Crystal	Space group	System	Functional	Remark	Result
InAs	F-43m	under a constant hydrostatic tension of 2 GPa, in tension along [100], other stresses relaxed, stress and strain counted from the hydrostatic state	r2SCAN meta-GGA	-	dilatation at 30% applied strain in tension 15.6 %; dilatation at 32.5% applied strain in tension 16.5 %; dilatation at 35% applied strain in tension 17.4 %; dilatation at 37.5% applied strain in tension 17.8 %; dilatation at 40% applied strain in tension 16.9 %
solid Ti(C15H21N3Si)(NMe2)2 (C15H21N3Si has SMILES Cc1c(C)c(C)[c-]([Si](C)(C)[N-]c2ncccn2)c1C)	-	molecular solid crystallizing in P21/c, primitive cell containing 8 formula units	rev-vdW-DF2	-	density ρ 1.292 g/cm³; unique-axis lattice constant 12.814 Å
dimerized Si(100)-(2×1) with one terminal Si-F bond per dimer atom	-	etch step F2(g) → F (on a further Si) + F (on the site's neighbour Ge and the site's own Si), with the surface's Ge-Si (the named bond) parted (the first reaction of F2 near the Si-Ge back bond of (*Ge)2(*GeF)SiF; Ge in place of three of the site's Si neighbours), 1.18 nm² slab model	HSE06-D3(BJ)//r2SCAN+rVV10	its k-points omit Γ, so the gap may be too wide	theoretical band gap of the thin slab before the reaction step, including surface states 1.89 eV; slab HOMO energy vs. vacuum before the reaction step -7.17 eV; lowest unoccupied level of the slab relative to the vacuum level before reaction -5.28 eV; theoretical bandgap of the thin slab with surface states in the adsorbed-product configuration 1.53 eV
4H-silicon carbide	-	Mg(Si)-B(C) pair, 4H polytype, charge 0, spin 1/2, on the hexagonal site of Si and the quasi-cubic site of C, about C1 symmetry, nucleus: Si with 4 C at 1.86 to 1.89 Å, 1.86 Å from the atom with the most spin, the lower in isotropic coupling's size of 2 such	PBEsol on HSE06 geometries	this charge is never the stable one	Voronoi spin population of the atom 0.006 electrons
HfSiO4	I41/amd	Si on Hf's site next to interstitial H, in its lowest form at each charge	HSE06 hybrid DFT	the supercell may bias an open shell's anisotropy; not checked against measurements	Fermi level above E_V at which the stable charge state changes between +2 and +1, for a hydrostatic volume change of -1.5% 0.303 eV; Fermi level above E_V at which the stable charge state changes between +2 and +1, for a hydrostatic volume change of +1.5% 0.375 eV; thermodynamic transition level ε(+2/+1) relative to the valence band maximum under -2% biaxial strain in the (001) plane 0.267 eV; thermodynamic transition level ε(+2/+1) relative to the valence band maximum under +2% biaxial strain in the (001) plane 0.408 eV; thermodynamic transition level (+2/+1) relative to the valence band maximum, uniaxial stress along [100] giving -1% strain, energetically preferred orientation 0.325 eV; thermodynamic transition level (+2/+1) relative to the valence band maximum, uniaxial stress along [100] giving +1% strain, energetically preferred orientation 0.357 eV
H at an S vacancy near the interface of hexagonal BN with monolayer MoS2	-	defect depth 1.5 Å from interface 1, host monolayer MoS2	HISS	one site in one model; includes a wider rearrangement of the stack; not checked against measurements	binding energy of H relative to a free H atom (positive if bound), charge state -2 before and after binding 2.26 eV
amorphous La2Si2O7	-	one H2 molecule, at one cell's lowest site, centred 2.95 Å from the nearest atom of the undisturbed glass, closest contact H to O 2.68 Å	PBE0-D3(BJ) on r2SCAN+rVV10 geometries	not checked against measurements; a learned potential made the glass	binding energy of the dissolved species in the host (free gas as zero, negative if bound) -0.26 eV
decomposition of Si3H8* to SiH3SiH2* + SiH3* on PF3-covered Ni/Si-terminated NiSi(111) at 2.6 PF3/nm²	-	lateral cell area: 1.16 nm²	harmonic transition-state theory on optB88-vdW//rev-vdW-DF2	the same calculation in rev-vdW-DF2 missed its lab check on clean surfaces' barriers; an adsorbed state may be short-lived; the layer rearranges into a higher form than its reference, and a lower one may exist; a lower path, on which other bonds change too, may exist	lg(k_fwd/s⁻¹) at 200 °C -1.7; lg(k_fwd/s⁻¹) at 300 °C 0.5; lg(k_fwd/s⁻¹) at 400 °C 2.1
transition state of the gas-phase oxidative addition TaHCp2 + HF → TaH2Cp2F	-	singlet pathway	ωB97X-D3(BJ)	-	magnitude of ν_imag 589 cm⁻¹; net charge of the first reactant fragment from Hirshfeld population analysis 0.10 e
pristine W(110)	-	Si atom (in ClSi; bonded to Cl, and to 4 W of the surface) of reacted SiCl2 (split into ClSi (on W) and Cl (on W)), θ = 0.88 nm⁻²	RPBE ΔSCF on r2SCAN+rVV10 geometries	its lab check passed, but had no case like this; other products may be lower	binding energy of the Si 2p3/2 photoemission line (zero at the Fermi level, calibrated using one measured line) 99.34 eV
gas-phase ligand exchange between ScCl3 and In(CH3)3 to form Sc(CH3)Cl2 and In(CH3)2Cl	-	-	ωB97X-D3(BJ)	-	ΔS of reaction at 1 bar and 298 K 14.1 J/(mol K); reaction zero-point energy change ΔE_ZPE -2.5 kJ mol⁻¹
bixbyite scandium oxide	-	Ar(i) defect	HSE06 hybrid DFT	the guest may have taken a host atom's site	distance between Ar and its nearest neighbor Sc in the +2 charge state 2.44 Å
an O vacancy near the interface of SiO2 on the polar faces of 4H-SiC (model 4)	-	5.1 Å into the amorphous SiO2 from interface 1, the Si face, (0001), of 4H-SiC against SiO2, total charge 0, reaction: Si-Si + a free H atom → Si• + H-Si, or a bridge of H	RPBE	one path at one site in one model; may include a change elsewhere in the stack; not checked against measurements	reverse activation energy 2.26 eV
amorphous SiOₓ (x = 1.75) containing one interstitial Ir atom	-	for q = +3, averaged over cells with only the lowest-energy site of each counted	r2SCAN meta-GGA	the glass is a bond-switching model	total magnetisation 0.0 μ_B
one ruthenium atom incorporated on the silicon sublattice of TiSi at 5.0 Å below the Si/Ti-terminated (210) face	-	cell axes ordered b < c < a	rev-vdW-DF2	-	Ru height above the topmost atoms of the clean surface -4.78 Å; shift of Ru from its lattice site 0.26 Å; Ru–Si nearest-neighbour distance 2.44 Å; Ru–Ti nearest-neighbour distance 2.48 Å; net charge on ruthenium (Bader partitioning) -1.49 e; maximal displacement magnitude among host atoms 0.20 Å
N2O/Al(111), clean surface	-	undissociated, 0.91 molecules/nm²	rev-vdW-DF2	the same calculation in r2SCAN+rVV10 missed its lab check; at best metastable, as a reacted form is lower in r2SCAN+rVV10	energy of adsorption, negative when adsorption is favorable -1.43 eV
W diffusion along the coincidence interface of Ru(0001) with Si-terminated 3C-SiC(111)	-	4:3 surface unit cells, twist angle 30°, in-plane strain in SiC of 1.4% and 1.4%	RPBE	the same calculation in r2SCAN missed its lab check; an idealized interface	activation enthalpy of diffusion in the [2-1-10] direction, including any defect formation enthalpy 4.15 eV; activation enthalpy of diffusion in the [01-10] direction, including any defect formation enthalpy 4.15 eV; activation energy in the easiest direction minus the bulk value -0.75 eV; E_a,gb(min) − E_a,bulk + ΔE_seg -1.03 eV
tetragonal ZrO2:Si,Sn (P42/nmc, 3.12% Si and 3.12% Sn relative to all cations)	-	zero pressure, one Zr30SiSnO64 SQS	r2SCAN+rVV10	-	unit-cell volume per cation site 33.54 Å3
CaF2	Fm-3m	Y on Ca's site next to interstitial F, in its lowest form at each charge	DD-r2SCAN	the supercell may bias an open shell's anisotropy; not checked against measurements	min. slope of formation energy vs. (001) biaxial tensile strain across orientational variants of the defect, q = +1, E_F = VBM -54 meV/%; max. slope of formation energy vs. (001) biaxial tensile strain across orientational variants of the defect, q = +1, E_F = VBM -48 meV/%; lowest slope of formation energy vs. tensile strain among defect orientations, uniaxial stress along [110], charge +1, Fermi level at the valence band maximum -33 meV/%; maximum strain derivative of the defect formation energy over orientations, uniaxial tension along [110], charge state +1, Fermi level at the VBM 6 meV/%
O interstitial at the a-SiO2/a-InGaZnO4 interface, structural model 2	-	d = 0.4 Å from interface 2 into a-SiO2, bonding: 2 O (q = +2), 1 Si + 2 Zn (q = -2)	TASK	one site in one model; includes a wider rearrangement of the stack; the same calculation in HSE06 missed its lab check	effective Hubbard correlation energy U of the defect at charge 0 -0.22 eV
(-111) face of bare monoclinic ZrO2	-	ordered monolayer of the alcohol C10H5F17O (R-OH → RO* + H*, R = 1H,1H,2H,2H-perfluorodecyl, H* on a surface anion)	r2SCAN+rVV10 on rev-vdW-DF2 geometries	this kind of calculation missed its lab check; at one density or more, protons moved, so the layer isn't quite the equation's product	coverage Γ with the lowest energy per adsorbed molecule (2.25 or 3.38) 2.25 molecules/nm²
fluorinated (-111)-oriented surface of monoclinic-phase HfO2 with fluorine at 18.3 atoms per square nanometre	-	one impact of a neutral 50 eV Kr atom, normal incidence, b(F) = 1.14 Å and b(Hf) = 1.30 Å, with F 1.0 Å above and Hf 0.5 Å below the top, T_s = 0 K, taken at maximum projectile force	PBEsol on r2SCAN geometries	not checked against measurements; one trajectory, not a mean	E_pot − E_pot(slab at rest, projectile at ∞) 19.52 eV
amorphous indium gallium zinc oxide with an atomic ratio of In:Ga:Zn = 2:3:1	-	O atom (neighbours Ga at 1.95 Å (which has 5 O), In at 2.18 Å (6 O), In at 2.18 Å (6 O), In at 2.32 Å (5 O)), no defects, quench #4	LAK ΔSCF on r2SCAN geometries	not checked against measurements; a learned potential made the glass	XPS chemical shift ΔE_b of the O 1s level relative to its mean in the defect-free film -0.54 eV
α-cristobalite SiO2(101) with 4.9 single Si-OH groups per nm²	-	reaction O-H* + SbI3 → O-SbI2* + HI (first ligand exchange), lateral cell area of 1.63 nm²	ωB97M-V//r2SCAN+rVV10 with a CCSD(T) cluster correction	not checked against measurements	adsorption energy before reaction (negative if bound) -0.82 eV; energy of the separated products relative to the separated reactants 0.36 eV; reaction energy from separated reactants to adsorbed products, before desorption 0.04 eV; desorption energy of the gaseous product 0.32 eV